DFT results

NiAs-type nickel bismuthide (-1% strain applied along the [0001] axis) was studied in PBEsol (remark: without LO-TO splitting), where its maximum zone-center phonon frequency (no LO-TO splitting) equals 231 cm^-1.